Computed values

At the GGA-PBEsol level, NbLaO4 (P-4m2) shows a mass per unit volume of 6.632 g/cm³, an avg. NN distance rNN of 2.152 angstrom, a unit cell dimension a of 3.606 angstrom, a lattice parameter c of 5.695 angstrom and an average distance from the La site to its 4 nearest neighbors of 2.279 angstrom. Experimentally, NbLaO4 (monoclinic, C2/c) has a density of 5.906 g/cm³ (powder, X-ray density, XRD unit cell).
According to GGA-PBE, AlNb4N5 (C2/m) has a mass per unit volume of 7.486 g/cm³, an avg. NN distance rNN of 2.095 angstrom, a unit cell dimension a of 10.45 angstrom, a unit-cell edge length b of 3.047 angstrom, a lattice parameter c of 7.472 angstrom and a conventional unit cell angle β of 119.0 deg.